Computed values

Crystal	System	Method	Remark	Result
clean rutile TiO$_{2}$(110) surface	surface Ti atom (bonded to 5 O, and to N of the adsorbate; 1.0 Å below the adsorbate-free surface's top heavy atom) beside the adsorbed product of the step NH3 → NH2* + H* (NH3 dissociates at a bond to H), coverage 0.87 × 10¹⁴ cm⁻²	r2SCAN ΔSCF on r2SCAN+rVV10 geometries	the product may have lower forms; less sure, as electrons probably drifted into a level that the hole pulls down; less sure for a transition metal in a compound	core-level Ti 2p3/2 binding-energy shift (relative to the substrate's own line) 0.08 eV; final-state (screening) part of the Ti 2p3/2 shift (relative to the substrate's own line) 0.16 eV
(111) face of TiN with NH filling all positions of the missing next nitrogen layer	Ti atom (in Cl2Ti; bonded to 2 Cl, and to 3 N of the surface) of the adsorbed product of the step N-TiCl3* + H → N-TiCl2* + HCl (earlier: TiCl4 binds at N-H and loses Cl as HCl), coverage 1.08 × 10¹⁴ cm⁻²	r2SCAN ΔSCF on r2SCAN+rVV10 geometries	not checked against measurements; an idealized termination; the product may have lower forms; less sure for a transition metal in a compound	core-level Ti 2p3/2 binding-energy shift (relative to Ti bonded to 4 Cl in gaseous TiCl4, after adding the adsorbate-free surface's work function) -7.11 eV; initial-state part of the Ti 2p3/2 shift (relative to Ti bonded to 4 Cl in gaseous TiCl4, after adding the adsorbate-free surface's work function) -3.69 eV; final-state (screening) part of the Ti 2p3/2 shift (relative to Ti bonded to 4 Cl in gaseous TiCl4, after adding the adsorbate-free surface's work function) -3.42 eV
bare C54-TiSi2(001)	surface Ti atom (bonded to 6 Si, and to N, O and C of the adsorbate; level with the adsorbate-free surface's top heavy atom) beside reacted Co(CO)3(NO) (split into C3CoO3 (on Si and Ti), N (on Si and Ti) and O (on Si and Ti)), coverage 0.64 per nm²	RPBE ΔSCF on r2SCAN+rVV10 geometries	its lab check passed, but had no case like this; the thin slab distorts; the surface is metastable, as it has a lower form; other products may be lower	core-level Ti 2p3/2 binding-energy shift (relative to the substrate's own line) 0.68 eV
(101)-oriented α-cristobalite SiO$_{2}$ with surface concentrations of 2.4 × 10¹⁴ OSi(CH3)3/cm² and 2.4 × 10¹⁴ OH/cm²	Ti atom (bonded to 4 F, and to O of the surface) of intact adsorbed TiF4, coverage 0.61 × 10¹⁴ cm⁻²	r2SCAN ΔSCF on r2SCAN+rVV10 geometries	not checked against measurements; one of several forms of this termination; less sure, as electrons probably drifted into a level that the hole pulls down; less sure for a transition metal in a compound	core-level Ti 2p3/2 binding-energy shift (relative to Ti bonded to 4 F in gaseous TiF4) -2.73 eV; final-state (screening) part of the Ti 2p3/2 shift (relative to Ti bonded to 4 F in gaseous TiF4) -2.07 eV
amorphous Ta2O5 with 4.7 OH per nm²	Ti atom (in C4H12N2Ti; bonded to 2 N, and to 3 O of the surface) of the adsorbed product of the step O-H* + O-Ti(NMe2)3* → (O)2Ti(NMe2)2* + HNMe2 (earlier: Ti(NMe2)4 binds at O-H and loses NMe2 as HNMe2), coverage 0.79 per nm²	r2SCAN ΔSCF on r2SCAN+rVV10 geometries	not checked against measurements; one small patch, and a learned potential made the glass; the surface is metastable, as it has a lower form; the product may have lower forms; less sure for a transition metal in a compound	core-level Ti 2p3/2 binding-energy shift (relative to Ti bonded to 4 N in gaseous Ti(NMe2)4) 0.38 eV; initial-state part of the Ti 2p3/2 shift (relative to Ti bonded to 4 N in gaseous Ti(NMe2)4) 1.15 eV; final-state (screening) part of the Ti 2p3/2 shift (relative to Ti bonded to 4 N in gaseous Ti(NMe2)4) -0.77 eV
clean β-Si$_{3}$N$_{4}$(0001) surface	Ti atom (bonded to 4 O, and to N of the surface) of intact adsorbed Ti(OiPr)4, coverage 0.67 × 10¹⁴ cm⁻²	PBEsol ΔSCF on r2SCAN+rVV10 geometries	not checked against measurements; the surface is metastable, as it has a lower form; less sure, as electrons probably drifted into a level that the hole pulls down; less sure for a transition metal in a compound	core-level Ti 2p3/2 binding-energy shift (relative to Ti bonded to 4 O in gaseous Ti(OiPr)4) 0.79 eV
bixbyite (Ia-3) In$_{2}$O$_{3}$ with a hydroxylated (111) face carrying bridging OH at an areal density of 3.4 nm⁻²	Ti atom (in C6H18N3Ti; bonded to 3 N, and to O of the surface) of the adsorbed product of the step O-H* + Ti(NMe2)4 → O-Ti(NMe2)3* + HNMe2, coverage 0.56 × 10¹⁴ cm⁻²	HSE06 ΔSCF on r2SCAN+rVV10 geometries	not checked against measurements; the product may have lower forms; less sure for a transition metal in a compound	core-level Ti 2p3/2 binding-energy shift (relative to Ti bonded to 4 N in gaseous Ti(NMe2)4) -0.10 eV
clean Pd(111) surface	Ti atom (in C6H18N3Ti; bonded to 3 N, and to 3 Pd of the surface) of the adsorbed product of the step Ti(NMe2)4 → Ti(NMe2)3* + NMe2*, coverage 0.95 × 10¹⁴ cm⁻²	r2SCAN ΔSCF on r2SCAN+rVV10 geometries	not checked against measurements; the product may have lower forms; less sure for a transition metal in a compound	core-level Ti 2p3/2 binding-energy shift (relative to Ti bonded to 4 N in gaseous Ti(NMe2)4, after adding the adsorbate-free surface's work function) -0.23 eV; initial-state part of the Ti 2p3/2 shift (relative to Ti bonded to 4 N in gaseous Ti(NMe2)4, after adding the adsorbate-free surface's work function) 2.48 eV; final-state (screening) part of the Ti 2p3/2 shift (relative to Ti bonded to 4 N in gaseous Ti(NMe2)4, after adding the adsorbate-free surface's work function) -2.71 eV